orthorhombic Mn₂F₅ (Cmmm, orthorhombic) by r²SCAN+U → crystallographic density D_x 3.31 g/cm^3, decomposition energy ΔE_d (compound minus competing phases) 16 meV per atom, DOS(E_F) 0.12 per eV per atom [experimental value: Mn2F5 (phase not stated): density 3.86 g/cm³ (powder, directly measured, not X-ray)]
ZrNbMn4 (R3m) by r²SCAN+rVV10 → heat of formation -0.1 eV atom⁻¹